Calculated properties

DFT-r2SCAN predicts that Hf2LaNaO6 (space group P4/mmm, No. 123) (remark: doubtful: it includes the strain energy of another functional's geometry) has an enthalpy of formation of -3.5 eV atom⁻¹.
WC gives In3Te2S (space group P-3m1, No. 164) (remark: doubtful: it includes the strain energy of another functional's geometry) an enthalpy of formation of -0.4 eV atom⁻¹.
PET-OMat-S (machine-learned potential) gives Ga6Zr2C (space group Fm-3m, No. 225) an enthalpy of formation of 0.1 eV atom⁻¹.
PET-OMAD-S (machine-learned potential) predicts that Cd2Bi (space group P6/mmm) has an enthalpy of formation of 0.1 eV atom⁻¹.
PBE+U predicts that CrZn3Ni3O8 (space group C2/m, No. 12) has an enthalpy of formation of -1.5 eV atom⁻¹.
rev-vdW-DF2 gives GeBi4Te7 (space group P-3m1, No. 164) an enthalpy of formation of -0.2 eV atom⁻¹. Measurements on it find a formation enthalpy of -0.165 eV/atom.
MACE-MPA-0 (machine-learned potential) gives Nb2Sc (space group P63/mmc, No. 194) an enthalpy of formation of 0.3 eV atom⁻¹.
DFT-PBE gives Al2CoRu (space group P4/mmm, No. 123) an enthalpy of formation of -0.6 eV atom⁻¹.
vdW-DF-cx gives AlBaSiH (space group P3m1, No. 156) an enthalpy of formation of -0.6 eV atom⁻¹.
r2SCAN+rVV10 predicts that ordered MoS0.5Se0.5Te (space group P-6m2, No. 187) (P-6m2 ordering, 0% unlike pairs) has an enthalpy of formation of -0.5 eV atom⁻¹.
MACE-MPA-0 (machine-learned potential) gives aluminium niobate (space group I41/a, No. 88) an enthalpy of formation of -2.8 eV atom⁻¹.
PET-OMat-S+D3(BJ) (machine-learned potential) gives ordered MoSe1.5Te0.5 (space group P-3m1, No. 164) (P-3m1 ordering, 24% unlike pairs) an enthalpy of formation of -0.6 eV atom⁻¹.